Crystal, Symmetry, Method, Volume [Å³/atom]
double perovskite SFRO, I4/m, PET-OMat-S (machine-learned potential), 12.9
Cs4PdPtTe4, C2/m, PET-OMAD-S (machine-learned potential), 37.0